{"compound": "Y2CuAg", "space_group": "P4/mmm", "method": "r²SCAN", "formation energy [eV per atom]": -0.27}